DFT results

(-111) surface of β-ZrF4, ligand transfer F* + AlCl(CH3)2 → Cl* + AlF(CH3)2, which hands Cl to a top Zr atom (originally bonded to 6 F), 1.80 nm^2 surface supercell by transition-state theory on RPBE//r2SCAN+rVV10 (remark: r2SCAN+rVV10 missed its lab check on barriers; a barrierless path may exist; a higher saddle may lie on the way; a lower path may exist) → base-10 logarithm of the forward rate per unoccupied site in s⁻¹, from the gas at 1 Torr, 150 °C -5.0, base-10 logarithm of the forward rate per unoccupied site in s⁻¹, from the gas at 1 Torr, 250 °C -4.0, base-10 logarithm of the forward rate per unoccupied site in s⁻¹, from the gas at 1 Torr, 350 °C -3.3
non-crystalline In2O3, In atom (with a share of the trapped electrons; neighbours O at 2.08, 2.20, 2.23 and 2.27 Å; nearest metal In at 3.09 Å; 1.98 Å from the defect) at an O vacancy (charge 0; the missing O was bonded to 4 In; nearest metals In at 1.7 Å, In at 2.0 Å, In at 2.3 Å, In at 2.7 Å and In at 3.4 Å) by r²SCAN (remark: a learned potential made the glass) → Δn_s in the atomic sphere relative to the same atom without the defect 0.08
acidic Si–O hydrolysis (cluster: Si(OSiH3)2F-OSiH3, model for: SiO2, etchant: aq. H3O⁺), extra explicit waters: 3, etchant: 1 M, mechanism: associative by LC-ωPBE-D3(BJ)/SMD//B3LYP-D4 (remark: this method missed its lab check; probably too high, as the hydronium must stay beside the bond) → free energy of intermediate 1 (adduct) at 25 °C with respect to the separated reactants 75.5 kJ/mol, ΔG(TS2, 2 H transfers) vs. separated reactants at 25 °C 86.9 kJ/mol, relative Gibbs energy of the adduct INT2 (25 °C, separated reactants as zero) 80.9 kJ/mol, Gibbs free energy of the third intermediate (adduct) relative to the separated reactants at 25 °C 80.9 kJ/mol
HZO [#7], C_O–Sc_Hf pair, polar orthorhombic phase, Hf and Zr in alternate (001) planes, charge +1, at a 3-fold site of O, C1 symmetry, atom: the defect's C, with 2 O, 1 Zr, 1 Sc and 1 Hf as neighbours by r²SCAN (remark: the structure may be metastable in r2SCAN; the ground state's spin is unsure) → largest principal self-force constant with all other atoms frozen 28.3 eV/Å², middle eigenvalue of the on-site force-constant matrix with all other atoms held fixed 19.6 eV/Å², smallest eigenvalue of the on-site force-constant matrix with all other atoms held fixed 8.09 eV/Å²
a free-standing (111) film of 6 cation layers cut from polar orthorhombic (Pca21) ZrO2, polar axis c, with 1 × (OH⁻ added on the positive face and H⁺ added on the negative face), doped with 2 Al for Zr and 1 O vacancy per 46 Å² cell, dopants in the middle layers by one-shot HSE06 on r2SCAN+rVV10 orbitals and geometries (remark: not checked against measurements; sensitive to the arrangement of H; the k-mesh can miss a band edge) → ionization energy (IE) of the surface toward which the polarization points 7.29 eV, ionization energy of the negative polar surface 6.57 eV, electron affinity (positive polarization face) 2.06 eV, depth of the conduction band minimum below the vacuum level of the negative polar face 1.34 eV, calculated E_gap (counting any surface states) 5.23 eV
the product complex of the gas-phase ligand exchange NbF5 + Ga(CH3)3 → Nb(CH3)F4 + Ga(CH3)2F, singlet by ωB97X-D3(BJ) → length of the Nb–F bond that is cleaved in the reaction 2.10 angstrom, Mayer bond order of the Nb–F bond broken in the reaction 0.44, length of the Ga–C bond that is cleaved in the reaction 4.52 angstrom, Mayer bond order of the Ga–C bond broken in the reaction 0.00, Nb-C internuclear distance for the bond formed in going from reactants to products 2.12 angstrom, Mayer bond order of the Nb–C bond formed in the reaction 1.14
surface step BHOC(CH3)(CHC(CH3)(O))* → BOC(CH3)(CHC(CH3)(O))* + H* on the Ir(100) surface by harmonic transition-state theory on RPBE//rev-vdW-DF2 (remark: the saddle is mainly another motion than the bond's breaking) → base-10 logarithm of the forward reaction rate constant in s⁻¹ at 200 °C 12.6, base-10 logarithm of the forward reaction rate constant in s⁻¹ at 300 °C 12.7, base-10 logarithm of the forward reaction rate constant in s⁻¹ at 400 °C 12.7, 300 °C reverse rate constant per site at unit coverages, log10(k/s⁻¹) 2.6
oxygen vacancy (V_O) in the vicinity of the Al2O3/GaN(0001) interface, a-Al2O3/GaN(0001) Ga-face, interface 1, 1.1 Å into the a-Al2O3 by HSE06 (remark: one site in one model; shallow levels aren't counted; includes a wider rearrangement of the stack; a lower structure may be missing) → equilibrium charge state with E_F = E_VBM of GaN 2 e, equilibrium charge state with E_F at the conduction band edge of GaN 0.00 e
bare rutile GeO2(110), ordered monolayer of the alcohol C10H5F17O (R-OH → RO* + H*, R = 1H,1H,2H,2H-perfluorodecyl, H* on a surface anion) by rev-vdW-DF2 (remark: this kind of calculation missed its lab check; sensitive to the slab's thickness; at one density or more, protons moved, so the layer isn't quite the equation's product) → packing density with the lowest energy per molecule among 2.24, 2.8 and 3.74 2.24 molecules/nm²
amorphous In-Ga-O with In:Ga = 1:1, O atom (bonded to 1 In and 2 Ga at 1.85 to 2.11 Å), sample 8, generated by quenching, no defect introduced by r2SCAN with semicore states (remark: such values missed their lab check; a learned potential made the glass) → NQCC C_Q for ¹⁷O 6.25 MHz
antipolar Pbca-HfO2 with 6.25% of the host cations replaced by silicon and 6.25% by tin, cell and ions relaxed to zero stress, single Hf28Si2Sn2O64 SQS cell by HSE06 on r2SCAN+rVV10 geometries (remark: not checked against measurements; the polar phase is strongly distorted) → HOMO offset relative to the polar orthorhombic Pca2_1 phase, with levels aligned at the anions 0.20 eV, anion-aligned conduction band edge, with the polar Pca21 phase's conduction band edge as zero -0.17 eV
transition state for H diffusion into W(100), θ_H = 1.2 atoms/nm², between the lowest energy minima in the depth ranges 0–2.15 Å and 2.15–4.3 Å by rev-vdW-DF2 → H vib. freq. (fixed host, lower of 2 modes ⊥ to path) 1281 cm^-1, H vib. freq. (fixed host, higher of 2 modes ⊥ to path) 1840 cm^-1
N on Si's site with added H near the interface of SiO2 on Si(001) (model 2), 3.1 Å into the Si from interface 1 by HSE06 (remark: one site in one model) → total spin moment in charge state 0 0.00 μ_B
Ga diffusion along the Σ7 (21-30)[0001] symmetric tilt grain boundary in hcp Ru by RPBE (remark: the same calculation in r2SCAN missed its lab check) → segregation energy from the energetically most favorable site in bulk ruthenium (negative if exothermic) -0.81 eV
BP [F-43m], in tension along [110], other stresses relaxed by r²SCAN → transverse strain ε_[001] under an applied tensile strain of 15% -3.2 %, transverse strain ε_[001] under an applied tensile strain of 17.5% -3.9 %, transverse strain ε_[001] under an applied tensile strain of 20% -4.7 %
the reaction SiH3CH3* → CH3* + SiH3* on Si-terminated C54-TiSi2(111) precovered with 5.9 I per nm², 1.36 nm² cell by harmonic transition-state theory on RPBE//rev-vdW-DF2 (remark: the layer has a lower arrangement that the search missed; DFT didn't follow the whole path) → log10 of the reactive sticking probability at 300 °C, assuming no blocking by the layer -28.1